Computed values

Within rSCAN, Rb2SI4 (space group I4/mmm) is found to have a formation energy of -1.02 eV/atom.